Computed values

Task: estimate the DFT (r2SCAN) result for an O atom (bonded to 1 Ga and 2 Zn; to 1 In, 1 Ga and 2 Zn without the defect; 2.41 Å from the defect) at interstitial H (charge -1; as a hydroxyl; nearest metals Ga at 2.4 Å, Zn at 2.5 Å, Ga at 3.1 Å, Ga at 3.6 Å and Zn at 3.6 Å) in amorphous InGaZnO4 of low density (5.24 g/cm³) (remark: such values missed their lab check; a learned potential made the glass; it may ionize in a larger cell; metals trap two of the electrons, and in HSE06 such forms are almost never as stable as charge +1; includes a lasting rearrangement of the glass; the sign means little, as η is near 1).
Answer: oxygen-17 quadrupolar coupling C_Q -4.94 MHz and electric field gradient asymmetry parameter 0.95

Q: What does PBEsol ΔSCF on r2SCAN+rVV10 geometries give for an N atom (in C2H8NOSi; bonded to 2 C and Si) of the adsorbed product of the step O-SiH(NMe2)2* + H2O → O-SiH(NMe2)(OH)* + HNMe2 (earlier: SiH(NMe2)3 binds at O-H and loses NMe2 as HNMe2) on α-cristobalite SiO2(101) surface with 4.9 single silanol groups per nm² (at a coverage of 0.61/nm²) (remark: its lab check passed, but had no case like this; the product may have lower forms)?
A: The N 1s XPS peak position on a binding-energy scale zeroed at the adsorbate-free surface's vacuum level and calibrated with one measured line is 404.35 eV.